We ran HSE on GaInF4 in C2/c and found that its computed minimum direct band gap is 3.257 eV.
When HgMg$_5$S$_3$Se$_3$ in No. 156 is calculated with r²SCAN, the computed minimum direct band gap is 1.673 eV.
When delafossite CuAlO2 in R-3m (+0.8% uniaxial strain along [11-20]) is calculated with HSE, the computed minimum direct band gap is 4.007 eV.
When AlPS$_4$ in No. 82 ((001) biaxial strain, ε = +0.5%) is calculated with r²SCAN, the computed minimum direct band gap is 3.034 eV.
When MgZrN2 in R-3m (-3% biaxial strain in the (0001) plane, other dimensions held) is calculated with HSE, the computed minimum direct band gap is 2.860 eV.
We ran HSE on As$_3$Cd$_2$CsMg$_2$ in No. 99 and found that its computed minimum direct band gap is 1.663 eV.
We ran HSE on Ca$_3$Sb$_2$ in No. 164 and found that its computed minimum direct band gap is 1.566 eV.
We ran HSE on As$_2$Ca$_3$ in No. 164 (remark: doubtful: it relaxed to a cell whose proportions differ from the given one's by over 8%) and found that its computed minimum direct band gap is 2.097 eV.
When Ca$_3$SSe$_2$ in No. 164 is calculated with HSE, the computed minimum direct band gap is 4.003 eV.
We ran GGA-PBEsol on zinc-blende AlAs in F-43m (+3.6% shear strain between [001] and [110]) and found that its computed minimum direct band gap is 1.679 eV. Experiment gives unstrained AlAs (zinc blende, F-43m) a smallest direct gap of 3.03 eV (300 K).
When CdHgSe$_2$ in No. 26 is calculated with r²SCAN, the computed minimum direct band gap is 0.215 eV.
When Zr3GeO8 in P-43m is calculated with SCAN, the computed minimum direct band gap is 4.547 eV.